DFT results

DFT (PBEsol) predicts that α-B(10-11) (4.0-Å-thick slab) has an ionization energy of 5.25 eV. r2SCAN+SOC gives the (100) surface of Zr4PtCu in I422 (6.6 Å film) a density of states within about 0.2 eV of the Fermi level of 1.123 states/eV per atom. DFT (r2SCAN) gives LaGe (lanthanum germanide) in P21/m a lattice constant a of 4.627 Å, a lattice constant b of 4.127 Å, a lattice constant c of 6.129 Å, a density of 6.481 g/cm³, a mean distance to the nearest neighbour of 2.943 Å and a mean distance from Ge to its 2 nearest neighbours of 2.711 Å. DFT (r2SCAN) predicts that a Pd dopant on a Rh site (PdRh) in intermetallic RhIn2 in P4/mmm (1-in-8 replacement) has a substitution energy of 0.15 eV. HISS gives the (001) facet of CsHg2GaSe4 (cesium mercury gallium selenide) in I222 (13.7-Å-thick slab) an ionization energy of 6.46 eV. DFT (r2SCAN) gives ordered Mg0.5Hg0.5Se in Pmn21 a volume of 27.8 Å³/atom. DFT (PBEsol) gives MgSbSe2I in C2/m a hole mass (harmonic mean over directions) of 0.929 m_e, a shear modulus (Hill average) of 20.96 GPa, a Young's modulus (Hill average) of 52.25 GPa, a Poisson's ratio (Hill average) of 0.246 and a longitudinal speed of sound in a polycrystal of 3.418 km/s. BLYP predicts that AgHg3SbO6 in R-3c has a computed band gap of 0.84 eV. MACE-MPA-0 (machine-learned potential) gives a neutral P vacancy defect (VP) (6-fold site) in FeCo6P4 (iron cobalt phosphide) in P-6m2 (vs. pure elements, 33 atoms/cell) (remark: not the ground state) a defect formation energy of 3.09 eV. MACE-MPA-0 (machine-learned potential) predicts that ordered ScSi0.25Ge0.75 in Cm has a transverse speed of sound in a polycrystal of 3.778 km/s and an elastic Debye temperature of 465.9 K. DFT (PBEsol) predicts that In5NAs3Sb(11-20) in R3m (8.4-Å-thick slab) has an electron affinity of 4.42 eV. DFT (r2SCAN) predicts that a neutral Rh vacancy defect (VRh) in intermetallic YRh4NiGa2 in P4/mmm (supercell of 32 atoms) has a density of states within about 0.4 eV of the Fermi level of 0.442 states/eV per atom, a spin polarisation near the Fermi level of -31.71 %, a net spin moment of the cell of 5.656 μB and a largest spin moment on one atom of 0.981 μB. hybrid DFT (HSE06) gives an As dopant on a Fe site (AsFe) in L21 MnFe2Si (1-in-16 replacement) (remark: doubtful: it includes the strain energy of another functional's geometry) a substitution energy of -1.67 eV. DFT (PBEsol) gives a film with its surfaces parallel to the (110) planes of intermetallic VIr8 (around 11 Å thick, {100} surface in the parent cubic setting, substitutional Rh on the outermost Ir sites) a work function of 4.95 eV. hybrid DFT (HSE06) predicts that a Ga dopant on a Mn site (GaMn) in intermetallic CaMn2Bi2 in P-3m1 (1-in-12 replacement) has a net spin moment of the cell of 6 μB and a largest spin moment on one atom of 4.674 μB. DFT (LDA) gives CaFAt in P4/nmm a mean electron mass of 0.23 m_e. rev-vdW-DF2 gives Sr2Pt3AgAl4 in P-4m2 a density of states within about 0.4 eV of the Fermi level of 0.541 states/eV per atom. DFT (PBEsol) predicts that intermetallic Ta3Mo5(100) in I4mm (6.7-Å-thick slab) has a work function of 4.72 eV. DFT (r2SCAN) gives a Bi dopant on a Pb site (BiPb) in SrPb2Te3 (strontium lead telluride) in C2/m (1-in-10 replacement) a lattice constant a of 8.120 Å, a lattice constant b of 13.98 Å, a lattice constant c of 4.654 Å, a mean distance from the doped site to its 6 nearest neighbours of 3.248 Å and a change in volume per atom of 0.032 %. DFT (r2SCAN) predicts that neutral antisite In on the Ga sublattice (InGa) (site 1 of 2) in InGaAlAs3 (indium gallium aluminum arsenide) in C2 (vs. pure elements, 36 atoms/cell) has a defect formation energy of 0.19 eV. hybrid DFT (HSE06) gives the (100) facet of Sr4Au2N (strontium gold nitride) in I4/mmm (10.1-Å-thick slab) (remark: doubtful) a density of states within about 0.2 eV of the Fermi level of 0.330 states/eV per atom. HISS predicts that ordered Mg0.4Zn0.6S0.2Se0.8 in R3m has a mean electron mass of 0.19 m_e. AM05 gives neutral antisite Sb on the Au sublattice (SbAu) in Ni3AuSb8 (nickel gold antimonide) in R-3 (supercell of 48 atoms) a density of states within about 0.4 eV of the Fermi level of 0.430 states/eV per atom. DFT (r2SCAN) gives neutral antisite Al on the Ga sublattice (AlGa) in ordered In0.125Ga0.75Al0.125N in F-43m (supercell of 32 atoms) a mean outward shift of the defect site's first shell of neighbours of -0.053 Å and a largest shift of a host atom of 0.054 Å.